DFT (r2SCAN) run on Hf₁₀NiSnSb₄ (#97) (remark: the crystal is unstable) finished: exothermicity of the reaction with Mg(s) = 0.54 eV per Mg atom